| Formula | System | Theory | Remark | Result |
|---|---|---|---|---|
| pre-reactive complex for the protonolysis reaction InF₃ + HCl → InClF₂ + HF in the gas phase | multiplicity: singlet | ωB97X-D3(BJ) | - | In–F separation for the bond that undergoes scission in the reaction 1.96 Å; Mayer bond order for the indium–fluorine bond that undergoes cleavage in the reaction 0.77; H–Cl separation for the bond that undergoes scission in the reaction 1.30 Å; Mayer bond order for the hydrogen–chlorine bond that undergoes cleavage in the reaction 0.91; d(In–Cl) for the bond formed by the reaction 2.67 Å; MBO of the In–Cl bond that forms in the reaction 0.35 |
| gaseous InF2(NH2) | name: amidodifluoroindium | ωB97X-D3(BJ) | - | central atom–ligand distance d(In–F) 1.938 Å; internuclear separation R(In–N) 1.990 Å; F–In–F angle 112 °; F-In-N bond angle 124 ° |
| gaseous InF3⁻ | doublet, anion of: indium trifluoride | ωB97X-D3(BJ) | - | central atom–ligand distance d(In–F) 2.024 Å; F–In–F angle 106 ° |
| gaseous InF3(CO)⁻ | doublet, anion of: carbonyltrifluoroindium | ωB97X-D3(BJ) | the ion is at best metastable | central atom–ligand distance d(In–F) 2.003 Å; internuclear separation R(In–C) 2.309 Å; narrowest C–In–F angle 108 °; maximum C-In-F angle 118 °; F–In–F angle 108 ° |